DFT results

We ran HSE06 hybrid DFT on a neutral silicon-on-magnesium antisite defect in Mg2IrSi2 [No. 127] (40-atom simulation cell) and found that its density of states within about 0.4 eV of the Fermi level is 0.148 states/eV per atom. When a neutral Pd vacancy (site 2 of 4) in YZr2Pd9 [P4/mmm] (24-atom cell) is calculated with LDA (VWN), the density of states within about 0.4 eV of the Fermi level is 0.150 states/eV per atom. We ran MS-PBEl on a neutral vacancy on the tellurium sublattice in Zr2BTe [No. 194] (32-atom simulation cell) and found that its density of states within about 0.4 eV of the Fermi level is 0.501 states/eV per atom. We ran AM05 on a gallium dopant on a cobalt site (9-fold site) in HfCoAl [No. 157] (substituted fraction x = 1/9) and found that its density of states within about 0.4 eV of the Fermi level is 0.636 states/eV per atom. When NaPdTl2F6 [No. 139] is calculated with HSE06 hybrid DFT, the density of states within about 0.4 eV of the Fermi level is 0.270 states/eV per atom. We ran r2SCAN meta-GGA on a copper dopant on a ruthenium site (site 3 of 4) in Ru4Co7Ni [No. 156] (25% Cu substitution) and found that its density of states within about 0.4 eV of the Fermi level is 0.950 states/eV per atom, its spin polarisation near the Fermi level is -26.69 %, its net spin moment of the cell is 13.45 μB and its largest spin moment on one atom is 1.970 μB. When θ-Al2Cu is calculated with v2-sregTM, the density of states within about 0.4 eV of the Fermi level is 0.340 states/eV per atom. We ran DFT (PBEsol) on Pb7GaSn [No. 149] and found that its density of states within about 0.4 eV of the Fermi level is 0.432 states/eV per atom. We ran r2SCAN meta-GGA on NiAg2CuO4 [P2/m] (remark: doubtful: the cell isn't fully relaxed) and found that its density of states within about 0.4 eV of the Fermi level is 0.331 states/eV per atom, its spin polarisation near the Fermi level is 19.13 % and its largest spin moment on one atom is 0.928 μB. We ran r2SCAN meta-GGA on Pt substituting for Ag in Ag [Fm-3m] (3.7% Pt) (remark: doubtful) and found that its density of states within about 0.4 eV of the Fermi level is 0.327 states/eV per atom. We ran r²SCAN+SOC on a cadmium dopant on an indium site in HfPdAgIn [No. 216] (substituted fraction x = 1/8) and found that its density of states within about 0.4 eV of the Fermi level is 0.405 states/eV per atom. When a neutral vacancy on the carbon sublattice in CaC6 [No. 194] (42-atom simulation cell) is calculated with HISS, the density of states within about 0.4 eV of the Fermi level is 0.160 states/eV per atom. We ran HSE06 hybrid DFT on an iron dopant on a nickel site in CoNi2CuAl4 [No. 166] (substituted fraction x = 1/8) and found that its density of states within about 0.4 eV of the Fermi level is 0.244 states/eV per atom. When A15 V3Pt is calculated with PBEsol+SOC, the density of states within about 0.4 eV of the Fermi level is 1.240 states/eV per atom. We ran HSEsol on MgPd7As2Te2 [I4/mmm] and found that its density of states within about 0.4 eV of the Fermi level is 0.323 states/eV per atom. When Al substituting for Zn in Ca3Ni2Zn2Sb4 [P-3m1] (1 in 6) is calculated with DFT-LDA, the density of states within about 0.4 eV of the Fermi level is 0.479 states/eV per atom.